Simulation summary

| crystal | space group | case | functional | remark | result |
|---|---|---|---|---|---|
| reaction Rh(Me-amd)(CO)2* → Rh(CO)2* + Me-amd* on Rh(111) precovered with 7.6 CO per nm² | - | 1.57 nm² cell, Me-amd: N,N'-dimethylacetamidinate | harmonic transition-state theory on rev-vdW-DF2 | this method missed its lab check on clean surfaces' barriers; may be too fast, as any rise to the separated fragments isn't counted | log10(k1/s⁻¹), forward step, T = 200 °C 9.8; log10(k1/s⁻¹), forward step, T = 300 °C 10.6; log10(k1/s⁻¹), forward step, T = 400 °C 11.2 |
| amorphous In-Zn-O with In:Zn = 5:1 | - | O atom (bonded to 3 In and 1 Zn; 3.15 Å from the defect) at an O vacancy holding two H (charge 0; as two H on metals; the missing O was bonded to 3 In; nearest metals In at 2.0 Å, In at 2.3 Å, In at 2.5 Å, Zn at 2.9 Å and In at 3.4 Å) | r2SCAN meta-GGA | such values missed their lab check; a learned potential made the glass; the sign means little, as η is near 1 | C_Q (e²qQ/h) of ¹⁷O -2.95 MHz; asymmetry parameter η of the electric field gradient tensor 0.91 |
| bare Ir(111) | - | ordered monolayer of the thiol C2H6S (R-SH → RS* + ½ H2, R = ethyl), 4.49 molecules per nm², 2 per cell | rev-vdW-DF2 | this kind of calculation missed its lab check; such changes were mostly too negative | work function difference (coated minus uncoated) -2.12 eV |
| surface reaction CH3OH* → CH3* + OH* on Mo(321) precovered with 1.2 PhEt/nm² | - | 1.67 nm² cell, PhEt: ethylbenzene | r²SCAN+rVV10//rev-vdW-DF2 | not checked against measurements | reaction energy at infinite separation of the adsorbed species -2.66 eV |
| diamond cubic Si | Fd-3m | B on Si's site next to interstitial Fe, net spin 4 μB at charge +1 and 3 μB at charge 0 | r2SCAN meta-GGA | one charge would lose its carrier to a band | ΔQ in the one-dimensional configuration coordinate diagram (+1/0) 0.88 amu^½ Å; largest atom displacement on changing charge state, +1/0 0.08 Å |
| amorphous In-Ga-Zn oxide (In:Ga:Zn = 2:1:3) | - | In atom (bonded to 6 O at 2.10 to 2.25 Å), defect-free, quenched sample 5 | LAK on r²SCAN geometries | such values missed their lab check, which had only other elements; a learned potential made the glass | ¹¹⁵In quadrupolar coupling constant C_Q 123 MHz |
| alpha-Al2O3 | R-3c | Cl on O's site next to Y on Al's site, charge +2, spin 1/2, about C1 symmetry, nucleus: Y with 9 O at 2.07 to 3.01 Å and 1 Cl at 2.55 Å, part of the defect, 4.1 Å from the atom with the most spin | PBEsol on HSE06 geometries | - | Voronoi spin population of the atom 0.012 electrons |
| Ce-doped MgZnO2 (Pmc2₁), 6.25% Ce_Zn, 1.3×10²¹ cm⁻³ | - | ordered alloy, neutral dopants in a periodic supercell, undoped r2SCAN lattice parameters, without SOC | LAK on r²SCAN geometries | not checked against measurements | Ce share of the CB edge 4.7 %; CBM exchange splitting ΔEex (minority − majority) 0.021 eV |
| pre-reactive complex in the gas-phase reaction of PtF6 with (CH3)2NNH2 forming Pt(CH3N(CH3)NH)F5 and HF | - | in the S = 1 spin state | ωB97X-D3(BJ) | - | ΔS(298 K, 1 bar) relative to separated reactants -127.4 J/(mol K); net charge of the first reactant fragment from Hirshfeld population analysis -0.69 e; net spin population on the first reactant fragment 1.01 |
| diamond (110) (H-terminated apart from the reacting site) | - | reaction C2H4(g) → C2H4* (addition to dangling bonds; one C atom bonds to the bare site) at a bare C atom, H bonded to a neighbouring C, A = 1.07 nm² per cell | transition-state theory on RPBE//r²SCAN+rVV10 | r2SCAN+rVV10 missed its lab check on barriers | log₁₀ of the rate of crossing the barrier from the gas, per free site, in s⁻¹, at p = 1 Torr and T = 700 °C -3.9; log₁₀ of the rate of crossing the barrier from the gas, per free site, in s⁻¹, at p = 1 Torr and T = 900 °C -2.8; log₁₀ of the rate of crossing the barrier from the gas, per free site, in s⁻¹, at p = 1 Torr and T = 1100 °C -2.1 |
| MoSi2 | P6222, hexagonal | C40-type, [10-10] tensile loading, transverse and shear stresses relaxed | RPBE | treated as a metal, though r2SCAN gives it a small gap | true stress at 1% elongation 3.40 GPa; true stress at 2.5% elongation 7.85 GPa; true stress at 5% elongation 13.8 GPa; true stress at 7.5% elongation 18.1 GPa; true stress at 10% elongation 20.9 GPa; true stress at 12.5% elongation 22.2 GPa |
| 4H-SiC | - | As_Si–O_C center, 4H, q = +1, Cs symmetry | PBEsol at r²SCAN's lattice | - | ⟨d(O–Si)⟩ over 3 Si neighbors of the defect O 1.817 Å |
| amorphous Ga-Zn-O with Ga:Zn = 1:2 | - | Zn atom (bonded to 4 O; 3.38 Å from the defect) at interstitial H (charge -1; as H on metal; nearest metals Zn at 1.7 Å, Ga at 1.8 Å, Ga at 2.7 Å, Zn at 2.8 Å and Zn at 3.0 Å) | LAK on r²SCAN geometries | such values missed their lab check; a learned potential made the glass; usually not the lowest form at this charge; includes a lasting rearrangement of the glass | ⁶⁷Zn NMR quadrupolar coupling parameter C_Q 15.1 MHz |
| adsorbate-free β-Si3N4(0001) | - | C atom (bonded to 3 F and C; one of 2 alike) of intact adsorbed hexafluoroacetylacetone (enol), at a coverage of 0.67/nm² | r²SCAN on r²SCAN+rVV10 geometries | the surface is metastable, as it has a lower form; at best metastable, as a reacted form is lower | Bader charge on C in the ground state 1.86 e; Q_Bader of C (final state, incl. core-hole charge) 0.92 e; number of electrons gained by the adsorbate on core-hole formation from Bader analysis, which overestimates the charge transfer 0.29; difference between the highest and lowest initial-state C 1s shifts of like atoms 0.20 eV |
| the gas-phase ligand exchange GaH(C2H5)2 + SiH4 → GaH2(C2H5) + SiH3CH2CH3 | - | - | CCSD(T)//ωB97X-D3(BJ) | not checked against measurements | enthalpy of reaction at 298 K -5.2 kJ/mol |
| reaction Ru(EtCp)(dmpd)* → Ru(cyclo[C(CH2CH3)CCHCHCH])(dmpd)* + H* on Ru(10-15) | - | dmpd: 2,4-dimethylpentadienyl | harmonic transition-state theory on optB88-vdW//rev-vdW-DF2 | the same calculation in rev-vdW-DF2 missed its lab check on barriers; the barrier may be far too high, as the path may not begin at the reactant's lowest pose; no saddle, as the path falls straight to the products | log10(k1/s⁻¹), forward step, T = 200 °C 9.1; log10(k1/s⁻¹), forward step, T = 300 °C 9.7; log10(k1/s⁻¹), forward step, T = 400 °C 10.1 |